First-principles data

* half-Heusler ScNiSb: DFT (r2SCAN) mass per unit volume 6.67 g/cm3, E_compound − E_competing phases -239 meV per atom, cohesive energy 4.73 eV/atom
* ZrNbCH in No. 164: DFT (PBE) formation energy from the elements -0.66 eV/atom
* Li₂SrAs₂ in No. 11: hybrid DFT (HSE06) theoretical band gap Eg 0.00 eV
* Li₃LuF₆ in No. 163: DFT (r2SCAN) volume per atom 12.1 Å3/atom
* BaTe (barium telluride) in No. 216: DFT (r2SCAN) formation energy from the elements -1.79 eV/atom [expt.: BaTe (Fm-3m): formation enthalpy -269.6 kJ/mol]
* Li₃MnCu₂ in No. 59: DFT (r2SCAN) volume per atom 14.7 Å3/atom
* Ba2FeReO6 in P63mc: DFT (r2SCAN) volume per atom 13.7 Å3/atom
* ordered CoSn₀.₅Ge₀.₅S₃ in No. 101: DFT (r2SCAN) mass per unit volume 3.65 g/cm3, cohesive energy 3.86 eV/atom
* KNiCrF6 in F-43m: DFT (r2SCAN) formation energy from the elements -2.83 eV/atom
* ZrHg2GeTe in P4/nmm: DFT (r2SCAN) shear modulus G 23 GPa, Young's modulus of elasticity 57 GPa
* Ca₇Se₆Cl₂ in No. 123: DD-r2SCANH with spin-orbit coupling theoretical band gap Eg 3.80 eV
* RbPb₂Cl₅ in No. 140: r2SCAN+rVV10 theoretical smallest direct gap 4.30 eV [expt.: RbPb2Cl5 (monoclinic, P21/c): band gap 4.83 eV]